HSE06 (partly with r2SCAN force constants) + T-matrix and Boltzmann transport run on zinc-blende GaAs (F-43m), C on Ga's site, neutral, 1 unpaired electron (remark: the same calculation in r2SCAN missed its lab check; leaves out scattering by the defect's spin or reorientation; the change in the bonds probably reaches beyond the atoms calculated; from a small supercell, whose images affect the defect strongly) finished: defect concentration for a 10% reduction in lattice thermal conductivity at 300 K = 1.4e+19 per cm³, defect concentration for a 50% reduction in lattice thermal conductivity at 300 K = 1.9e+20 per cm³
PBE0-D3(BJ)//ωB97X-D3(BJ) run on gaseous SiCpMe3, name: (cyclopentadienyl)trimethylsilane (remark: not checked against measurements) finished: vertical IE = 8.02 eV, adiabatic IE = 7.63 eV
transition-state theory on ωB97M-V//r2SCAN+rVV10 run on hydroxylated m-ZrO2(-111) with 4.5 × 10¹⁴ bridging OH/cm², reaction C3H9Si* + H2 → C3H10Si + H* at a full inhibitor layer of (dimethylamino)trimethylsilane (bound by SiMe3(NMe2) + H* → SiC3H9* + C2H7N; 3.0 per nm²), 1.33 nm² periodic slab, gas held at 10 Pa (remark: r2SCAN+rVV10 missed its lab check on layers' densities and losses; with estimated vibrations) finished: log10 of the net turnover frequency in s⁻¹ at 150 °C, neglecting competing reactions = -23.1, log10 of the net turnover frequency in s⁻¹ at 250 °C, neglecting competing reactions = -18.1, log10 of the net turnover frequency in s⁻¹ at 350 °C, neglecting competing reactions = -14.8, log10 of the net turnover frequency in s⁻¹ at 450 °C, neglecting competing reactions = -12.4
r²SCAN run on fcc Ir(111) with one adsorbed Ir atom per cell, 102 Å² surface cell finished: average length of the Ir–Ir bonds joining the added atoms to the substrate = 2.44 Å